Computed values

At the r²SCAN with independent particles and HSE06's gap, at 589 nm level, CsSnF3 in Pm-3m shows a birefringence Δn at 589 nm for a photon energy below the direct gap of 0.000 and a sub-direct-gap refractive index n(589 nm) of 2.02.